First-principles data

Task: estimate the r2SCAN result for hexagonal Ni$_7$B$_3$ in No. 186.
Answer: magnetic moment 0.0 μB per atom

Task: estimate the r2SCAN result for orthorhombic RhSn in No. 62.
Answer: magnetic moment 0.0 μB per atom

Task: estimate the r2SCAN result for hexagonal MnNi$_3$Ge$_2$ in No. 194.
Answer: magnetic moment 0.0 μB per atom

Task: estimate the PBEsol result for CoIn2 in Fm-3m.
Answer: magnetic moment 0.0 μB per atom